First-principles data

PBEsol run on α-cristobalite SiO2(101) surface with 4.9 single silanol groups per nm², band of the bend of OH bonded to Si (mixed with the Si-O stretch of OH bonded to Si; motion of the slab's own bonds; 2 modes per cell) at the reacting site before the step O-H* + Mo(NtBu)2(NMe2)2 → O-Mo(NtBu)2(NMe2)* + HNMe2, lateral cell size 1.6 nm² (remark: not checked against measurements; rough, from few k-points) finished: I_IR per cell (in-plane, x + y) = 190 km/mol
PW6B95-D3(BJ)//ωB97X-D3(BJ) run on gas-phase oxidative addition Ru(cod)(CO)2 + CH3CH2I → Ru(C2H5)(cod)I(CO)2, cod: 1,5-cyclooctadiene (remark: the same calculation in ωB97M-V missed its lab check on activation energies; backside and radical paths weren't searched) finished: enthalpic barrier at 298 K from infinitely separated reactants along the singlet reaction path = 57.0 kJ mol⁻¹